Calculated properties

| crystal | symmetry | case | method | remark | calculated smallest direct gap [eV] | experimental value |
|---|---|---|---|---|---|---|
| PbAl2TiO6 | C2/c | - | rMS-RPBEl | - | 3.795 | - |
| S5 Te1 Zn6 | C2, no. 5 | - | r2SCAN meta-GGA | - | 2.179 | - |
| cesium silver fluoride (Cs3AgF4) | Immm, no. 71 | (100) surface, 10.1 Å thick | HISS | - | 3.770 | - |
| Ag2ZnSiO4 | I-4 | (100) surface, 9.9 Å film | DFT-LDA | - | 0.911 | - |
| Bi1 Ca1 Mg2 P1 | P3m1, no. 156 | (11-20) surface, 4.5 Å thick | HSE06 hybrid DFT | - | 1.804 | - |
| A-type Y2O3 | P-3m1, no. 164 | (10-11) surface, 11.1 Å thick | HISS | - | 1.629 | bulk Y2O3 (Ia-3): band gap 5.6 eV (approximate) |
| I1 N1 Zn2 | Pnma, no. 62 | (001) surface, 11.8 Å thick | HSE06 hybrid DFT | - | 2.886 | - |
| SrSnS2 | P21/m | (110) surface, 8.8 Å film | HSE06 hybrid DFT | - | 1.431 | - |
| Ag3 Br1 I2 | Imm2, no. 44 | (100) surface, 11.3 Å thick | HSEsol | - | 2.568 | - |
| barium silver indium phosphide (BaAgInP2) | C2/m, no. 12 | (100) surface, 12.9 Å thick | r²SCAN+D4 | - | 0.631 | - |
| ordered Cs0.5Rb0.5SbS2 | C2, no. 5 | - | r2SCAN meta-GGA | - | 2.119 | - |
| ordered Cd0.25Zn0.75Se0.75Te0.25 | P3m1, no. 156 | (11-20) surface, 8.2 Å thick | HSE06 hybrid DFT | - | 2.508 | - |
| cadmium mercury sulfide (CdHg2S3) | Cc, no. 9 | (010) surface, 12.4 Å thick | HSE06 hybrid DFT | - | 1.529 | - |
| barium aluminum tin hydride (BaAlSnH) | - | (11-20) slab, approximately 11 Å thick, indexed in the unit cell of the ordered structure | HSE06 hybrid DFT | - | 0.926 | - |
| ordered Sn0.4Ge0.6S0.4Se0.6 | Cm, no. 8 | (010) surface, 7.9 Å thick | HSEsol | - | 1.299 | - |
| ordered GeS0.5Se0.25Te0.25 | R3m, no. 160 | (11-20) surface, 5.9 Å thick | HSE06 hybrid DFT | - | 1.462 | - |
| ordered In0.2Ga0.8As0.8Sb0.2 | Cm, no. 8 | (010) surface, 6.2 Å thick | HISS | - | 1.395 | - |
| titanium sulfide (TiS2) | C2/m, no. 12 | two-dimensional structure, 4 monolayers | r2SCAN meta-GGA | doubtful: the gap is so narrow that the bands may be crossed or inverted | 0.601 | - |
| RbKNaSb | F-43m | (110) surface, 14.4 Å film | HISS | - | 0.972 | - |
| sodium lithium lead antimonide (Na2Li2PbSb2) | - | (10-11) slab, approximately 8 Å thick, indexed in the ordered unit cell, with In on the outermost Li sites | HSEsol | - | 1.100 | - |
| strontium indium phosphide (Sr3In2P4) | Pnnm, no. 58 | (001) surface, 4.3 Å thick | HSE06 hybrid DFT | - | 1.556 | - |
| rubidium potassium arsenide (Rb2KAs) | P6_3/mmc, no. 194 | - | HSE12s | - | 0.555 | - |
| ordered Mg0.5Hg0.5Te | Pmn2_1, no. 31 | (100) surface, 9.2 Å thick | DFT (PBEsol) | - | 1.427 | - |
| Ag1 Bi2 Cl1 S3 | P2_1/m, no. 11 | (010) surface, 6.0 Å thick | HSE06@PBE | - | 1.917 | - |